DFT results

monoclinic ZrO2, substitutional nitrogen impurity at the oxygen site neighboring a substitutional magnesium impurity at the zirconium site, charge state +3, 3-fold coordinated O site, C1 symmetry by HSE06 at r²SCAN's lattice → mean separation of the defect's nitrogen atom from 2 neighbouring oxygen atoms 1.251 Å